First-principles data

compound & space group & theory & remark & energy relative to the fluorite structure [meV/atom] \\
\hline
ZrO2 & P42/nmc & WC & doubtful: it includes the strain energy of another functional's geometry & -21.30 \\
polar orthorhombic HfO2 & #29 & MACE-MPA-0 (machine-learned potential) & - & -48.26 \\
CoSi2 & #139 & GFN1-xTB (tight binding) & - & 304.2 \\
CeO2 & I41/amd & PET-OMat-S (machine-learned potential) & - & 124.8 \\
NiSi2 & #139 & MACE-MPA-0 (machine-learned potential) & - & 339.3 \\
CaF2 & #62 & PBE+D4 & - & 44.94 \\